We ran TASK on Cs2GeCl2I2 (space group I4/mmm) and found that its calculated band gap is 2.3 eV.

When orthorhombic MoTiN (space group Pmn2_1, orthorhombic) is calculated with HSE, the calculated band gap is 0.0 eV.

We ran HISS on trigonal ZnBeMgSe3 (space group P3m1, trigonal) (+1.2% shear strain between [1-100] and [0001]) and found that its calculated band gap is 3.7 eV.

When rhombohedral GaInPSb (space group R3m, rhombohedral) is calculated with mBEEF, the electronic density of states near the Fermi level (within about 0.2 eV) is 0.118 states/eV per atom.

When tetragonal GeTi2SiSb2 (space group P-4m2, tetragonal) is calculated with GGA-PBEsol, the formation enthalpy is -0.5 eV per atom.

We ran GGA-PBEsol on trigonal AlSCl (space group P3m1, trigonal) and found that its calculated E_g (direct) is 3.692 eV.

When Rb2LiIrCl6 (space group I4/m) is calculated with r²SCAN (remark: doubtful), the formation enthalpy is -1.6 eV per atom.

We ran GGA-PBEsol on tetragonal ZnCu2Cl4 (space group P-42m, tetragonal) and found that its single-crystal elastic constant C33 is 39.85 GPa, its single-crystal elastic constant C44 is 18.83 GPa, its ω_max(Γ) of the simulation cell is 283.2 cm-1, its Poisson's ratio ν_H in the Hill approximation is 0.328, its polycrystalline longitudinal sound velocity is 3.440 km s⁻¹ and its isotropic aggregate V_S is 1.739 km s⁻¹.

We ran MACE-MPA-0 (machine-learned potential) on rhombohedral InZr2N (space group R-3m, rhombohedral) (on the lattice of Ti2InN) and found that its frequency of the lowest Γ-point optical mode (negative values denote imaginary frequencies) is 114.5 cm-1.

When tetragonal AlGa2NP2 (space group I-4m2, tetragonal) (-3% uniaxial strain along [001]) is calculated with r²SCAN, the frequency of the lowest Γ-point optical mode (negative values denote imaginary frequencies) is 117.3 cm-1, the direction-averaged lattice contribution to the thermal conductivity at room temperature is 27.10 W/m-K, the lattice thermal conductivity perpendicular to the c axis at room temperature is 30.05 W/m-K and the average lattice thermal conductivity of the isotopically pure crystal at room temperature is 27.77 W/m-K.

When Sc2HfPd (space group P4/mmm) is calculated with r²SCAN, the electronic density of states near the Fermi level (within about 0.2 eV) is 1.097 states/eV per atom, the ⟨v_F⟩ is 3.048 10⁵ m/s, the orientationally averaged unscreened plasma frequency is 4.331 eV, the basal-plane Drude plasma energy ħω_p is 4.924 eV, the intraband plasma frequency ω_p (E ∥ c) is 2.792 eV and the ρ_0λ averaged over transport directions is 9.586 10⁻¹⁶ Ω m².

When rhombohedral Al3In2As3Sb2 (space group R3m, rhombohedral) is calculated with rSCAN (remark: doubtful: it includes the strain energy of another functional's geometry), the formation enthalpy is -0.3 eV per atom.

When rhombohedral Al4ZnP4S (space group R3m, rhombohedral) is calculated with MACE-MPA-0 (machine-learned potential), the single-crystal elastic constant C44 is 32.63 GPa, the Poisson's ratio ν_H in the Hill approximation is 0.306, the polycrystalline longitudinal sound velocity is 7.263 km s⁻¹, the isotropic aggregate V_S is 3.839 km s⁻¹ and the θ_D from the mean sound velocity is 465.7 K.

When Sr2IrCu (space group R3m) is calculated with MACE-MPA-0 (machine-learned potential), the single-crystal elastic constant C44 is 4.97 GPa and the Poisson's ratio ν_H in the Hill approximation is 0.291.

We ran HSE12+SOC on eta-AuSn4 (space group Ccce) (-0.8% uniaxial strain along [001]) and found that its calculated band gap is 0.0 eV.

We ran LDA+U on orthorhombic TiGeSi2O8 (space group Immm, orthorhombic) (remark: doubtful: it includes the strain energy of another functional's geometry) and found that its energy relative to the composition-weighted average of GeSiO4 and TiSiO4 in their Cmmm forms is 23.68 meV/atom.